{"formula": "AlBNP", "sg": "Pmc2_1, #26", "case": "Ga incorporated on the B sublattice, on 1 of 8 sublattice sites", "xc": "r²SCAN+SOC", "calculated widest gap near the Fermi level [eV]": 1.228, "calculated gap between filled and empty levels [eV]": 1.228}
{"formula": "Ga4Al2N5P", "sg": "Cm", "case": "S substituting for P, 1 in 6", "xc": "r2SCAN meta-GGA", "calculated widest gap near the Fermi level [eV]": 0.258, "calculated gap between filled and empty levels [eV]": 0.000}
{"formula": "phosphonium bromide", "sg": "P4/nmm, #129", "xc": "PBEsol0", "calculated widest gap near the Fermi level [eV]": 5.951, "calculated gap between filled and empty levels [eV]": 5.951}
{"formula": "MgZn5S4Se2", "sg": "P3m1, #156", "case": "Cl incorporated on the Se sublattice (next to 3 Mg and 1 Zn), on 1 of 6 sublattice sites", "xc": "HSE06 hybrid DFT", "calculated widest gap near the Fermi level [eV]": 2.358, "calculated gap between filled and empty levels [eV]": 0.000}